Compound	Symmetry	Functional	Remark	Heat of formation [eV per atom]	experiment
Cd2HgZn3Te6	P31m	HSE06	-	-0.53	-
Al5P3Sb2	Imm2	r2SCAN	-	-0.50	-
Zn2HgS3	P1	LDA	doubtful: it includes the strain energy of another functional's geometry	-0.48	-
Ta3Pd2	I4/mmm	r2SCAN-L	doubtful: it includes the strain energy of another functional's geometry	-0.27	-
tetragonal intermetallic PtZn3	I4/mmm	PBEsol	-	-0.40	-
β-K2SO4-type dibarium silicate	-	HSE06	-	-3.09	formation enthalpy -2287.8 kJ/mol (298 K)
monoclinic Ga6Te4SeS	Cm	rev-vdW-DF2	doubtful: it includes the strain energy of another functional's geometry	-0.42	-
orthorhombic intermetallic MgY2	Cmcm	SG4	doubtful: it includes the strain energy of another functional's geometry	-0.07	-
CaMg11Pd	C2/m	PET-OMAD-S (machine-learned potential)	-	-0.13	-
hexagonal Ca2Pd3Sb (calcium palladium antimonide)	P6_3/mmc	PET-OMat-S (machine-learned potential)	-	-0.79	-
rhombohedral SrNiSi2 (strontium nickel silicide)	R-3m	LDA	doubtful: it includes the strain energy of another functional's geometry	-0.62	-
monoclinic intermetallic SrPt2In2	C2/m	r2SCAN	-	-0.78	-